Computed values

Compound; System; Theory; Remark; Adsorption energy (negative if bound) [eV]
XeF2 adsorbed on amorphous SiO2 with 4.1 OH per nm²; coverage 0.69 per nm², intact; RPBE-D3//r2SCAN+rVV10; "the same calculation in r2SCAN+rVV10 missed its lab check; one small patch, and a learned potential made the glass; the surface is metastable, as it has a lower form; at best metastable, as a reacted form is lower in r2SCAN+rVV10"; -0.48
Mo(NtBu)2(NMe2)2 adsorbed on amorphous Al2O3 with 7.2 OH per nm²; coverage 0.45 per nm², intact; rev-vdW-DF2//r2SCAN+rVV10; "not checked against measurements; one small patch, and a learned potential made the glass; the surface is metastable, as it has a lower form; at best metastable, as a reacted form is lower in r2SCAN+rVV10; a bond of the surface opens"; -1.48